DFT results

monoclinic MgZn2HgSeTe3 (Pm, monoclinic) was studied in HSE (remark: doubtful: it includes the strain energy of another functional's geometry), where its E_mix (ref. MgZn3SeTe3 and MgHg3SeTe3, both Pmm2) equals 3.802 meV/atom.